First-principles data

formula, symmetry, case, theory, remark, result
YCu2GeAs, "I4mm, #107", same cell size and shape as YRu2GeAs, HSE06 hybrid DFT, -, lowest optical-branch frequency at the BZ center (negative for an imaginary mode) -101.6 cm^-1
As2SSe2, "C2/m, #12", -, rVV10, -, volume 23 Å³ per atom
ordered Zn0.25Hg0.75S, "I-42m, #121", -, r²SCAN0+SOC, -, calculated band-gap energy 1.9 eV
chalcopyrite-type ZnSnP2, -, "biaxial ε_∥ = -1%, (001) plane", PET-OMat-S+D3(BJ) (machine-learned potential), -, volume 22 Å³ per atom
ordered Mg0.375Cd0.125Zn0.5Se, "P3m1, #156", -, PET-OMAD-S (machine-learned potential), -, lowest optical-branch frequency at the BZ center (negative for an imaginary mode) 20.00 cm^-1; lattice thermal conductivity (κ_xx + κ_yy + κ_zz)/3 at 300 K 5.593 W m⁻¹ K⁻¹; phonon thermal conductivity perpendicular to the c-axis at 300 K 6.645 W m⁻¹ K⁻¹; κ_ph ∥ c at 300 K 3.489 W m⁻¹ K⁻¹; direction-averaged lattice contribution to the thermal conductivity at 300 K with every element isotopically pure 5.793 W m⁻¹ K⁻¹
Hf2SnGeO8, Cmmm, -, DFT (PBEsol), -, average electron effective mass 0.34 m0
Li3Ga, "Fm-3m, #225", -, HSE06 hybrid DFT, -, volume 16 Å³ per atom
CsRbCd2P2, P4mm, -, MGGAC, -, average electron effective mass 0.30 m0
Pt2P3N, "P2_1, #4", -, MACE-MPA-0 (machine-learned potential), -, formation enthalpy -0.3 eV/atom
Ti2TaPb, P4/mmm, -, TM, -, volume 18 Å³ per atom
CaMg2P2, "P-3m1, #164", "-3.6% [0001] uniaxial strain, lateral dimensions fixed", DFT (PBEsol), without LO-TO splitting, top zone-centre optical mode 335 cm^-1
ScTiFe4, F-43m, -, SOGGA, doubtful, formation enthalpy -0.3 eV/atom